First-principles data

[r²SCAN] (110) Pb4GeTe5 surface (No. 79), 7.1 Å thick film: electron affinity (EA) = 3.4 eV
[GGA-PBEsol] BaAl2S4 (P4/nbm), (100) surface, 7.7 Å film: electron affinity (EA) = 2.8 eV
[HSE] Ta2WMoO11 (No. 160), two-dimensional crystal, number of layers: 1 (remark: doubtful): electron affinity (EA) = 5.7 eV
[HSE12+SOC] (100) CuHg2BS4 surface (No. 82), 10.9 Å thick film: electron affinity (EA) = 4.8 eV
[HISS] CoPSe (Pca21), (010) surface, 11.1 Å film: electron affinity (EA) = 4.1 eV
[HSE] (100) SrAu2SiSe4 surface (No. 23), 6.6 Å thick film: electron affinity (EA) = 2.9 eV
[HSE] (010) CaAgSb surface (No. 62), 9.1 Å thick film: electron affinity (EA) = 3.0 eV
[GGA-PBEsol] (001) BaTiS4 surface (No. 15), 8.3 Å thick film: electron affinity (EA) = 3.9 eV
[optB88-vdW] WMoSe2Te2 (No. 8), two-dimensional crystal, number of layers: 1: electron affinity (EA) = 3.8 eV
[r²SCAN] (11-20) Na2Li2SrP2 surface (No. 166), 8.8 Å thick film: electron affinity (EA) = 2.3 eV
[r²SCAN] orthorhombic CaZrO3 (Pnma), (001) surface, 5.6 Å film: electron affinity (EA) = 1.9 eV
[HSEsol] BaSrAgBi (F-43m), (110) surface, 11.5 Å film: electron affinity (EA) = 2.7 eV